Calculated properties

| Formula | System | Theory | Remark | Mean S-W ICOHP for added S bonded to 4 W [eV] | ICOBI bond index of the S–W bonds, averaged over added S with W coordination number 4 |
|---|---|---|---|---|---|
| S-covered W(110) at a coverage of 3.5 S atoms/nm², starting from the clean surface | surface unit cell of 0.85 nm² | r²SCAN+rVV10 | from a provisional projection | -2.70 | 0.43 |